First-principles data

| Compound | Space group | Method | Calculated direct gap E_g^dir [eV] | Calculated E_g (with SOC) [eV] | Calculated spin-orbit-corrected direct band-gap energy [eV] |
|---|---|---|---|---|---|
| Sn3Rb4Cl10 | I4/mmm | hybrid DFT (HSE06) | 1.49 | 1.25 | 1.25 |
| Mg2SbO2(AsO4) | Cmcm | hybrid DFT (HSE06) | 4.39 | 4.36 | 4.37 |